Calculated properties

r²SCAN+rVV10 predicts that P42/nmc tetragonal Hf0.5Zr0.5O2, Ca on 3.12% of cation sites, compensating O vacancies on 1.56% of O sites (0 GPa, Zr16Hf15CaO63 quasirandom supercell, single configuration) has a mean Ca charge state from Bader partitioning, positive for electron loss of 1.58 e, a mean Hf charge state from Bader partitioning, positive for electron loss of 2.73 e, a mean Zr charge state from Bader partitioning, positive for electron loss of 2.70 e and a mean O charge state from Bader partitioning, positive for electron loss of -1.36 e.